compound & system & theory & V 3d contribution to the orbital occupied by the extra electron at the optimized anion geometry [%] & r.m.s. radius of the attached electron's orbital in the geometry-optimised anion [Å] \\
\hline
gaseous VHEt3 & name: triethylhydridovanadium & ωB97M-V//ωB97X-D3(BJ) & 96 & 1.0 \\